First-principles data

Task: estimate the TASK result for interstitial oxygen near the interface between amorphous HfO2 and the underlying amorphous In2O3 (in a-In2O3, 2.9 Å from interface 2, nearest neighbours 1 Hf + 2 In (q = +1) and 4 In (q = -2)) (remark: one site in one model; the glass itself may hold the carrier; the defect moves or rebonds away from this site; not converged with the cell's size; the same calculation in HSE06 missed its lab check).
Answer: thermodynamic charge-state transition energy (0/-2) measured from the valence band top of amorphous In2O3 1.39 eV